Computed values

## MnGaGe (space group P4/nmm), point defect Sb(Ge), sublattice concentration 1/8
DFT (LDA) results
density of electronic states g(E) within roughly 0.4 eV on either side of the Fermi level: 0.592 states/eV per atom
spin polarization P close to the Fermi level: -1.75 %
maximum site-projected spin moment: 2.992 Bohr magnetons

## Y5Rh2Ag (space group Fmmm), point defect Cu(Ag), sublattice concentration 1/4
DFT (LDA) results
density of electronic states g(E) within roughly 0.4 eV on either side of the Fermi level: 0.934 states/eV per atom

## Ba6PdAg5 (space group C2/m)
WC results
density of electronic states g(E) within roughly 0.4 eV on either side of the Fermi level: 0.780 states/eV per atom

## HfPt9Sn2 (space group P4/mmm), neutral point defect Hf(Pt) (site 2 of 4), simulation box of 24 atoms
DFT (PBEsol) results
density of electronic states g(E) within roughly 0.4 eV on either side of the Fermi level: 0.384 states/eV per atom

## Fe3Si (space group P6_3/mmc), point defect In(Si), 16.7% In substitution
HISS results
density of electronic states g(E) within roughly 0.4 eV on either side of the Fermi level: 0.256 states/eV per atom
spin polarization P close to the Fermi level: -8.87 %
cell spin magnetic moment: 51.86 Bohr magnetons
maximum site-projected spin moment: 3.076 Bohr magnetons

## TiTa3Mo4 (space group P4/mmm), neutral point defect V(Ta) (site 2 of 3), simulation box of 32 atoms
DFT (PBEsol) results
density of electronic states g(E) within roughly 0.4 eV on either side of the Fermi level: 0.971 states/eV per atom

## Ca3ZnN (space group Pm-3m), point defect O(N), sublattice concentration 1/8
DFT (r2SCAN) results
remark: doubtful
density of electronic states g(E) within roughly 0.4 eV on either side of the Fermi level: 0.600 states/eV per atom

## Sr2Pd3ZnSi4 (space group P-4m2)
hybrid DFT (HSE06) results
density of electronic states g(E) within roughly 0.4 eV on either side of the Fermi level: 0.327 states/eV per atom

## CuSbF6 (space group R-3), neutral F interstitial, 32-atom cell
DFT (r2SCAN) results
density of electronic states g(E) within roughly 0.4 eV on either side of the Fermi level: 0.259 states/eV per atom
spin polarization P close to the Fermi level: -73.09 %
cell spin magnetic moment: 1.011 Bohr magnetons
maximum site-projected spin moment: 0.316 Bohr magnetons

## HfWSi (space group Pnma)
DFT (r2SCAN) results
density of electronic states g(E) within roughly 0.4 eV on either side of the Fermi level: 0.366 states/eV per atom

## OsTlOCl4, point defect N(O) in a sheet, sublattice concentration 1/4
hybrid DFT (HSE06) results
density of electronic states g(E) within roughly 0.4 eV on either side of the Fermi level: 0.322 states/eV per atom

## HfTi2Si2 (space group P4/mbm), neutral point defect C(i), simulation box of 30 atoms
HLE17 results
density of electronic states g(E) within roughly 0.4 eV on either side of the Fermi level: 0.714 states/eV per atom

## PtAg2Cu3 (space group Pmmm), point defect Li(Ag), sublattice concentration 1/12
HISS results
density of electronic states g(E) within roughly 0.4 eV on either side of the Fermi level: 0.240 states/eV per atom

## AgZnBi (space group C2/m)
DFT (r2SCAN) results
density of electronic states g(E) within roughly 0.4 eV on either side of the Fermi level: 0.258 states/eV per atom

## Y4Se3S (space group Pm-3m)
vdW-DF-cx results
density of electronic states g(E) within roughly 0.4 eV on either side of the Fermi level: 0.495 states/eV per atom

## LiBa5Nb4O15 (space group R-3m)
vdW-DF3-opt2 results
density of electronic states g(E) within roughly 0.4 eV on either side of the Fermi level: 0.149 states/eV per atom

## YPt2Pd (space group P4/mmm), neutral point defect V(Y), simulation box of 32 atoms
DFT (r2SCAN) results
density of electronic states g(E) within roughly 0.4 eV on either side of the Fermi level: 0.766 states/eV per atom

## Rh5GaS8 (space group I-4m2), neutral O interstitial, 28-atom cell
DFT (PBEsol) results
density of electronic states g(E) within roughly 0.4 eV on either side of the Fermi level: 0.480 states/eV per atom

## Sc4Ir7Ge6 (space group Im-3m)
vdW-DF-cx results
density of electronic states g(E) within roughly 0.4 eV on either side of the Fermi level: 0.399 states/eV per atom

## Nb4WCr3N4 (space group P4mm)
r2SCAN+rVV10 results
density of electronic states g(E) within roughly 0.4 eV on either side of the Fermi level: 0.337 states/eV per atom

## LaAgIn5 (space group P4/mmm), neutral point defect In(i), simulation box of 28 atoms
r2SCAN+SOC results
density of electronic states g(E) within roughly 0.4 eV on either side of the Fermi level: 0.420 states/eV per atom

## SmRh2Si2 (space group Fmmm)
PBEsol+U results
remark: doubtful: the run may have ended in a false, metastable or unconverged electronic or spin state
density of electronic states g(E) within roughly 0.4 eV on either side of the Fermi level: 0.405 states/eV per atom
spin polarization P close to the Fermi level: 13.53 %

## Hf2TaMoSi2 (space group Pmc2_1), point defect Nb(Ta), sublattice concentration 1/4
r2SCAN+D3(BJ) results
density of electronic states g(E) within roughly 0.4 eV on either side of the Fermi level: 0.272 states/eV per atom

## B2 VRu, point defect In(V), 25% In substitution
TASK results
density of electronic states g(E) within roughly 0.4 eV on either side of the Fermi level: 0.687 states/eV per atom
spin polarization P close to the Fermi level: 70.38 %
cell spin magnetic moment: 2.248 Bohr magnetons
maximum site-projected spin moment: 1.328 Bohr magnetons

## CaPd4Ga6 (space group P-6m2)
hybrid DFT (HSE06) results
density of electronic states g(E) within roughly 0.4 eV on either side of the Fermi level: 0.287 states/eV per atom

## ZrTa3Nb4 (space group P4/mmm)
r2SCAN+SOC results
density of electronic states g(E) within roughly 0.4 eV on either side of the Fermi level: 1.440 states/eV per atom

## Ru3CoAl4 (space group P4/mmm), neutral point defect V(Ru) (8-fold site), simulation box of 32 atoms
v2-sregTM results
density of electronic states g(E) within roughly 0.4 eV on either side of the Fermi level: 0.637 states/eV per atom

## MgMoPd6 (space group P4/mmm), point defect Co(Pd) (next to 4 Mo and 8 Pd), sublattice concentration 1/24
DFT (PBEsol) results
density of electronic states g(E) within roughly 0.4 eV on either side of the Fermi level: 0.633 states/eV per atom

## Ti4Zn2Al3Ga3 (space group Cm)
hybrid DFT (HSE06) results
density of electronic states g(E) within roughly 0.4 eV on either side of the Fermi level: 0.320 states/eV per atom
mixing energy relative to Ti2ZnAl3 and Ti2ZnGa3 in the Cmmm structure: -6.430 meV atom⁻¹

## Si3C4 (space group Imm2), point defect Ga(Si) (site 6 of 6), 16.7% Ga substitution
HSEsol results
density of electronic states g(E) within roughly 0.4 eV on either side of the Fermi level: 0.100 states/eV per atom

## Zr3Pt4 (space group R-3), Al substituting for Pt (site 1 of 3), 1 in 16
AM05 results
density of electronic states g(E) within roughly 0.4 eV on either side of the Fermi level: 0.647 states/eV per atom

## TiAu2Cu (space group P4/mmm), point defect Pt(Au), sublattice concentration 1/16
DFT (r2SCAN) results
remark: doubtful: the cells may differ in a second way, such as a distortion that only some of them made, so their differences needn't come from the stated change
density of electronic states g(E) within roughly 0.4 eV on either side of the Fermi level: 0.503 states/eV per atom
spin polarization P close to the Fermi level: 22.29 %
cell spin magnetic moment: 7.531 Bohr magnetons
maximum site-projected spin moment: 0.813 Bohr magnetons